Computed values

MoOCl<sub>4</sub> adsorbed on the N(CH<sub>3</sub>)<sub>2</sub>-precovered Si-terminated Mo<sub>3</sub>Si(110) surface (3.0 N(CH<sub>3</sub>)<sub>2</sub>/nm²), periodic surface cell of 1.35 square nanometres
functional: rev-vdW-DF2
maximum Mo–Cl bond distance in the adsorbate: 2.59 Å
Mo–O bond length in the adsorbate: 2.12 Å

MoCl5 adsorbed on Si-terminated tetragonal MoSi2(112) precovered with 6.5 CH3 per nm², 1.24 nm² cell
functional: rev-vdW-DF2
remark: the surface itself rearranges; includes a transfer of charge that depends on the cell, and is probably overstated; it may split as it lands; the layer has a lower arrangement that the search missed; may include a further rebuilding of the surface
maximum Mo–Cl bond distance in the adsorbate: 2.46 Å